Calculated properties

PBEsol predicts that YRh₂GaSi (#129) (remark: without LO-TO splitting) has a highest optical phonon frequency at Γ of 434 cm^-1.
PET-OMAD-S (machine-learned potential) gives KCaAs (P4/nmm) (remark: without LO-TO splitting) a highest optical phonon frequency at Γ of 227 cm^-1.
PBEsol predicts that Cu₂ZnSiSSe₃ (#8) (remark: without LO-TO splitting) has a highest optical phonon frequency at Γ of 448 cm^-1.
SevenNet-0 (machine-learned potential) predicts that quaternary Heusler CrFeCoGe (F-43m) (remark: without LO-TO splitting) has a highest optical phonon frequency at Γ of 209 cm^-1.